Relaxed structures from a DFT study of the etch step (*O)2SiF2 + HF(g) → (*O)SiF3 + *OH (HF breaking the Si-O back bond, with a neighbouring group of the surface as the proton's relay; once the site has reacted with 1 HF) on α-cristobalite SiO2(101) with 4.9 NH2 per nm²

They can include metastable forms, forms that only their symmetry keeps from distorting, and reference structures, such as a clean host or a free molecule. Many lattices were held, and may come from another functional. Learned potentials proposed many of the starting structures, and made any amorphous part.

A slab (3 F, 24 H, 7 N, 56 O and 32 Si atoms), relaxed in r2SCAN+rVV10 with the first 40 atoms held:
122
Lattice="12.8567 0 0 -2.0524 12.6918 0 0 0 25" pbc="T T F"
H 7.08 2.814 6
H 3.353 5.987 6
H -0.375 9.16 6
H 8.755 12.333 6
H 1.73 0.184 6.474
H 10.859 3.357 6.474
H 7.132 6.53 6.474
H 3.405 9.703 6.474
O 5.86 1.102 7.332
O 2.133 4.275 7.332
O 11.262 7.448 7.332
O 7.535 10.621 7.332
Si 6.589 2.542 7.355
Si 2.862 5.715 7.355
Si -0.866 8.888 7.355
Si 8.264 12.061 7.355
Si 2.254 0.295 7.843
O 9.267 0.518 7.774
Si 11.383 3.467 7.843
O 5.539 3.691 7.774
Si 7.656 6.64 7.843
O 1.812 6.864 7.774
Si 3.929 9.813 7.843
O 10.941 10.037 7.774
O 0 2.816 7.898
O 9.129 5.989 7.898
O 5.402 9.162 7.898
O 1.675 12.335 7.898
Si 5.232 0.017 8.345
O 2.383 1.84 8.29
Si 1.505 3.19 8.345
O 11.512 5.013 8.29
Si 10.634 6.363 8.345
O 7.785 8.186 8.29
Si 6.907 9.536 8.345
O 4.058 11.358 8.29
O 7.806 2.577 8.414
O 4.078 5.75 8.414
O 0.351 8.923 8.414
O 9.481 12.096 8.414
Si 9.101 1.72 8.845
O 10.408 2.668 8.873
Si 5.376 4.893 8.85
O 6.681 5.848 8.866
Si 1.649 8.065 8.851
O 2.956 9.018 8.865
Si 10.778 11.237 8.854
O -0.774 12.192 8.864
O 5.283 0.616 9.845
O 1.557 3.862 9.809
O 10.667 7.029 9.812
O 6.977 10.152 9.829
O 8.873 1.128 10.348
O 5.178 4.319 10.345
O 1.443 7.493 10.347
O 10.559 10.68 10.353
H 5.461 11.955 10.909
Si 4.593 0.454 11.306
O 0.227 2.221 11.324
Si 0.966 3.658 11.291
O 9.216 5.463 11.315
Si 10.047 6.851 11.286
Si 6.324 9.969 11.291
O 1.731 11.74 11.311
O 5.521 8.576 11.404
O 5.273 11.201 11.487
O 3.606 1.711 11.555
O -0.081 4.847 11.61
O 9.052 8.08 11.613
O 11.012 0.735 11.848
Si 9.561 1.416 11.788
Si 5.749 4.499 11.849
Si 1.999 7.698 11.854
Si -1.719 10.862 11.856
O 7.228 3.861 11.969
O 3.469 7.04 11.988
O -0.274 10.162 11.971
O 9.653 2.983 12.143
Si 8.74 4.315 12.344
O 5.856 6.063 12.264
O 2.116 9.258 12.257
O -1.56 12.422 12.261
Si 12.517 1.113 12.352
O 2.153 3.708 12.385
O 11.242 6.826 12.372
Si 4.988 7.422 12.409
O 7.494 10.039 12.403
Si 1.238 10.622 12.379
O 5.701 0.509 12.489
H 4.222 12.419 12.515
Si 3.438 2.788 12.769
Si -0.302 5.959 12.779
Si 8.818 9.173 12.798
O 8.636 0.681 12.908
O 4.762 3.723 12.866
O 0.996 6.928 12.87
O 10.109 10.148 12.888
N -0.216 1.746 13.927
N 8.973 4.899 13.93
N 1.415 11.262 13.932
N 5.207 7.999 14.004
H -0.387 2.739 14.07
H 8.787 5.887 14.093
H 1.348 12.264 14.081
H 4.86 8.93 14.204
N 3.176 2.017 14.257
N -0.558 5.193 14.28
N 8.567 8.391 14.292
Si 8.573 0.127 14.386
H 11.322 5.081 14.538
H 7.589 8.277 14.547
F 5.548 11.592 14.505
H 2.22 1.933 14.579
H 12.287 1.202 14.702
H 8.614 4.347 14.698
H 4.943 7.377 14.757
H 1.146 10.741 14.751
F 7.932 12.369 14.922
H 3.842 2.107 15.008
H 0.005 5.47 15.07
H 9.115 8.69 15.085
F 8.054 1.236 15.377

A slab (3 F, 24 H, 7 N, 56 O and 32 Si atoms), relaxed in r2SCAN+rVV10 with the first 40 atoms held:
122
Lattice="12.8567 0 0 -2.0524 12.6918 0 0 0 25" pbc="T T F"
H 7.08 2.814 6
H 3.353 5.987 6
H -0.375 9.16 6
H 8.755 12.333 6
H 1.73 0.184 6.474
H 10.859 3.357 6.474
H 7.132 6.53 6.474
H 3.405 9.703 6.474
O 5.86 1.102 7.332
O 2.133 4.275 7.332
O 11.262 7.448 7.332
O 7.535 10.621 7.332
Si 6.589 2.542 7.355
Si 2.862 5.715 7.355
Si -0.866 8.888 7.355
Si 8.264 12.061 7.355
Si 2.254 0.295 7.843
O 9.267 0.518 7.774
Si 11.383 3.467 7.843
O 5.539 3.691 7.774
Si 7.656 6.64 7.843
O 1.812 6.864 7.774
Si 3.929 9.813 7.843
O 10.941 10.037 7.774
O 0 2.816 7.898
O 9.129 5.989 7.898
O 5.402 9.162 7.898
O 1.675 12.335 7.898
Si 5.232 0.017 8.345
O 2.383 1.84 8.29
Si 1.505 3.19 8.345
O 11.512 5.013 8.29
Si 10.634 6.363 8.345
O 7.785 8.186 8.29
Si 6.907 9.536 8.345
O 4.058 11.358 8.29
O 7.806 2.577 8.414
O 4.078 5.75 8.414
O 0.351 8.923 8.414
O 9.481 12.096 8.414
Si 9.102 1.72 8.842
O 10.41 2.67 8.873
Si 5.377 4.893 8.853
O 6.684 5.842 8.867
Si 1.65 8.066 8.853
O 2.955 9.019 8.866
Si 10.779 11.237 8.852
O -0.773 12.193 8.867
O 5.251 0.652 9.827
O 1.566 3.867 9.804
O 10.67 6.992 9.827
O 6.925 10.179 9.825
O 8.882 1.149 10.347
O 1.451 7.492 10.349
O 10.576 10.667 10.349
O 5.19 4.314 10.356
Si 4.655 0.417 11.308
O 0.329 2.143 11.306
Si 1.005 3.609 11.286
O 9.285 5.343 11.329
Si 10.08 6.759 11.306
O 5.774 8.318 11.283
Si 6.344 9.839 11.296
O 1.927 11.657 11.409
O 3.559 1.574 11.609
O -0.086 4.741 11.645
O 9.062 7.958 11.659
O 5.084 10.738 11.726
O 11.076 0.705 11.78
Si 9.603 1.33 11.774
Si 2.048 7.635 11.849
Si -1.665 10.808 11.841
Si 5.766 4.412 11.865
O 3.536 7.008 11.908
O -0.193 10.156 11.902
H 5.074 11.685 11.918
O 7.25 3.759 11.955
Si 12.569 1.059 12.33
O 9.642 2.865 12.27
O 2.136 9.167 12.344
O 7.575 10 12.347
O -1.529 12.357 12.296
O 5.887 0.507 12.383
H 6.393 1.328 12.379
O 2.217 3.689 12.353
Si 8.759 4.229 12.374
O 5.847 5.929 12.402
O 11.292 6.757 12.376
Si 5.06 7.349 12.364
Si 1.304 10.555 12.424
Si 3.433 2.701 12.778
Si -0.261 5.885 12.791
O 1.072 6.806 12.848
Si 8.865 9.111 12.793
O 8.717 0.46 12.851
O 4.824 3.536 12.852
O 10.197 10.035 12.862
N -0.193 1.71 13.901
N 8.942 4.866 13.942
N 5.227 8.071 13.905
H -0.398 2.697 14.043
H 4.93 9.039 13.973
N 1.385 11.194 13.985
H 8.749 5.856 14.081
H 1.311 12.195 14.135
N 3.134 1.971 14.285
N -0.516 5.155 14.311
N 8.588 8.387 14.312
Si 6.841 12.588 14.328
H 2.152 1.833 14.509
H 7.605 8.282 14.549
H 11.369 5.08 14.594
F 5.861 11.406 14.627
F 8.31 12.105 14.626
H 12.323 1.156 14.674
H 8.611 4.329 14.732
H 4.866 7.557 14.699
H 1.074 10.671 14.788
H 3.656 2.275 15.093
H 0.074 5.418 15.085
H 9.115 8.727 15.103
F 8.587 1.037 15.371

A slab (3 F, 24 H, 7 N, 56 O and 32 Si atoms), relaxed in r2SCAN+rVV10 with the first 40 atoms held:
122
Lattice="12.8567 0 0 -2.0524 12.6918 0 0 0 25" pbc="T T F"
H 7.08 2.814 6
H 3.353 5.987 6
H -0.375 9.16 6
H 8.755 12.333 6
H 1.73 0.184 6.474
H 10.859 3.357 6.474
H 7.132 6.53 6.474
H 3.405 9.703 6.474
O 5.86 1.102 7.332
O 2.133 4.275 7.332
O 11.262 7.448 7.332
O 7.535 10.621 7.332
Si 6.589 2.542 7.355
Si 2.862 5.715 7.355
Si -0.866 8.888 7.355
Si 8.264 12.061 7.355
Si 2.254 0.295 7.843
O 9.267 0.518 7.774
Si 11.383 3.467 7.843
O 5.539 3.691 7.774
Si 7.656 6.64 7.843
O 1.812 6.864 7.774
Si 3.929 9.813 7.843
O 10.941 10.037 7.774
O 0 2.816 7.898
O 9.129 5.989 7.898
O 5.402 9.162 7.898
O 1.675 12.335 7.898
Si 5.232 0.017 8.345
O 2.383 1.84 8.29
Si 1.505 3.19 8.345
O 11.512 5.013 8.29
Si 10.634 6.363 8.345
O 7.785 8.186 8.29
Si 6.907 9.536 8.345
O 4.058 11.358 8.29
O 7.806 2.577 8.414
O 4.078 5.75 8.414
O 0.351 8.923 8.414
O 9.481 12.096 8.414
Si 9.1 1.72 8.844
O 10.408 2.668 8.874
Si 5.376 4.893 8.851
O 6.681 5.848 8.865
Si 1.648 8.065 8.852
O 2.955 9.018 8.865
Si 10.779 11.237 8.854
O -0.774 12.192 8.865
O 5.285 0.615 9.845
O 1.557 3.862 9.809
O 10.666 7.028 9.812
O 6.975 10.154 9.829
O 8.87 1.127 10.347
O 5.179 4.32 10.347
O 1.443 7.493 10.347
O 10.561 10.68 10.353
H 5.446 11.948 10.922
Si 4.594 0.455 11.306
O 0.233 2.221 11.327
Si 0.968 3.659 11.292
O 9.221 5.458 11.316
Si 10.049 6.848 11.287
Si 6.323 9.964 11.29
O 1.735 11.74 11.313
O 5.528 8.566 11.398
O 5.267 11.189 11.496
O 3.603 1.711 11.55
O -0.08 4.846 11.611
O 9.052 8.077 11.613
O 11.018 0.734 11.831
Si 9.565 1.41 11.784
Si 5.752 4.496 11.85
Si 2 7.696 11.854
Si -1.717 10.86 11.857
O 7.231 3.859 11.968
O 3.47 7.038 11.986
O -0.271 10.162 11.972
O 9.654 2.975 12.145
Si 12.519 1.111 12.35
Si 8.743 4.31 12.345
O 5.856 6.059 12.271
O 2.119 9.255 12.259
O -1.559 12.42 12.265
O 2.157 3.711 12.384
O 11.245 6.827 12.372
Si 4.989 7.419 12.407
O 7.495 10.036 12.402
Si 1.241 10.621 12.381
O 5.699 0.521 12.491
H 4.214 12.428 12.542
Si 3.438 2.786 12.766
Si -0.301 5.958 12.779
Si 8.82 9.169 12.798
O 8.651 0.664 12.908
O 4.765 3.717 12.866
O 0.998 6.926 12.871
O 10.111 10.143 12.887
N -0.229 1.74 13.926
N 8.981 4.894 13.929
N 1.42 11.261 13.933
N 5.206 8.005 14
H -0.407 2.731 14.075
H 8.789 5.88 14.094
H 1.346 12.262 14.082
H 4.862 8.938 14.193
N 3.176 2.012 14.253
N -0.559 5.192 14.28
N 8.568 8.385 14.289
Si 8.66 0.053 14.366
H 11.32 5.081 14.534
H 7.59 8.268 14.541
F 5.571 11.574 14.506
H 2.221 1.94 14.581
H 12.295 1.187 14.703
H 8.632 4.339 14.7
H 4.939 7.389 14.757
H 1.157 10.738 14.753
F 8.022 12.197 14.791
H 3.844 2.105 15.001
H -0.002 5.476 15.073
H 9.112 8.688 15.084
F 8.271 1.149 15.428
